{"formula": "low-density amorphous structure of InGaZnO4 at 4.75 grams per cubic centimetre", "case": "Zn atom (bonded to 4 O; 3.93 Å from the defect) at an O vacancy holding two H (charge 0; as two H on metals; the missing O was bonded to 2 In and 1 Ga; nearest metals Ga at 1.9 Å, In at 2.3 Å, In at 2.3 Å, In at 3.5 Å and Zn at 4.0 Å)", "xc": "r²SCAN", "remark": "not checked against measurements; a learned potential made the glass; with the core hole its sign may differ", "initial-state contribution to the Zn 1s binding energy shift from the average over Zn atoms in the defect-free film [eV]": -0.12, "Zn 1s BE shift (initial state only, same atom, defective minus pristine) [eV]": 0.06}